- wurtzite cadmium telluride, neutral interstitial H, Te-rich limit, 36-atom supercell: PBE+D3 (remark: doubtful) ΔEf 1.8 eV
- ferruccite (NaBF4) in Cmcm, (001) surface, 10.3 Å film: HSE06@PBE ionization potential (IP) 11.1 eV
- RhCo in Pmmn, (100) surface, 5.2 Å film: LDA mean nearest-neighbor separation 2.397 angstrom, slab thickness between the outermost nuclei 3.849 angstrom, minimum interatomic distance 2.374 angstrom
- monoclinic LaGd3O6 in #6, neutral O monovacancy (site 4 of 6), 30-atom supercell: PBEsol0 calculated largest energy gap near the Fermi level 3.259 eV, calculated energy gap between occupied and unoccupied states 2.237 eV, M_tot per cell 63 Bohr magnetons, largest atomic spin magnetic moment 6.860 Bohr magnetons
- orthorhombic cadmium germanium arsenide in #38, Sb atom occupying a Ge lattice site (site 2 of 2), 1 of 8 replaced: r2SCAN N(E) within ~0.4 eV of EF 0.264 states/eV per atom
- rhombohedral BaPbSSe in #160: SevenNet-0 (machine-learned potential) bulk modulus B 40 GPa
- trigonal Ca9SnGe2O3 in #164: PBE ΔH_mix relative to Ca3SnO (Pm-3m) and Ca3GeO (Pm-3m) 2.757 meV/atom
- iridium, Zn substitutional, 1 of 27 replaced: PET-OMAD-S (machine-learned potential) energy of substitution 0.2 eV
- Cs2Pb2BrCl5 in I4/mmm: PBEsol hole eff. mass (directional harmonic avg.) 0.169 m_e
- NaCl-type thorium monoantimonide(001) surface, 18.9 Å slab: MACE-MPA-0 (machine-learned potential) surface energy per unit area 0.6 J/m²
- cubic Laves phase TiCo2, neutral antisite Ti on the Co sublattice, 24-atom supercell: PBE N(E) within ~0.4 eV of EF 1.324 states/eV per atom
- TiGeSi, (010)-oriented film, ~9 Å thick, indexed on the ordered crystal's axes, outermost Ge replaced by C: PBEsol N(E) within ~0.2 eV of EF 0.481 states/eV per atom
- Sb4Se3Te3, isolated sheet: PBE (remark: doubtful) ionization potential (IP) 5.0 eV
- cubic Ba4Zr3TiO12 in #229: PBEsol crystal density 6.270 g/cm^3, mean nearest-neighbor separation 2.213 angstrom, lattice parameter a 8.257 angstrom, average distance from Ti to its 6 nearest neighbors 2.000 angstrom, average distance from Zr to its 6 nearest neighbors 2.086 angstrom
- rhombohedral Bi in R-3m, (0001) surface, 15.5 Å film: PBEsol mean nearest-neighbor separation 3.069 angstrom, slab thickness between the outermost nuclei 13.38 angstrom, minimum interatomic distance 3.069 angstrom
- monoclinic Pb3ZrHfSnO9 in #8: PBE (remark: doubtful: it includes the strain energy of another functional's geometry) ΔH_mix relative to Pb3ZrSn2O9 (Cm) and Pb3ZrHf2O9 (Cm) -4.810 meV/atom
- orthorhombic Zr3RhCu2 in #65: PET-OMAD-S (machine-learned potential) (remark: without LO-TO splitting) top zone-centre optical mode 198 cm-1
- monoclinic Cs3RbGa4S8 in #5: r2SCAN0 calculated bandgap energy 5.3 eV
- orthorhombic MgGeO2(001) surface in #62, 10.1 Å slab: PBE0@PBE calculated bandgap energy 3.3 eV
- cubic BaCuInH6(110) surface in #216, 8.1 Å slab: PBE+D4 (remark: doubtful: it includes the strain energy of another functional's geometry) surface energy per unit area 0.8 J/m²
- orthorhombic Ga2AlP3 in #44: MS2 (remark: doubtful: it includes the strain energy of another functional's geometry) formation energy from the elements -0.5 eV per atom
- cubic Li2PdIn in #216, neutral antisite Li on the Pd sublattice, 32-atom simulation cell, with respect to the elemental phases: PET-MAD-S 1.6 (machine-learned potential) ΔEf 1.0 eV
- iron(III) chloride, Zr atom occupying a Fe lattice site in a sheet, 1 of 8 replaced: LAK (remark: doubtful: the moment doesn't fit the electron count, so bands are partly filled on this k-mesh) M_tot per cell 5.004 Bohr magnetons, largest atomic spin magnetic moment 4.021 Bohr magnetons
- rh-indium(III) oxide, neutral In monovacancy, O-rich limit, 30-atom supercell: MACE-MPA-0+D3(BJ) (machine-learned potential) ΔEf 3.7 eV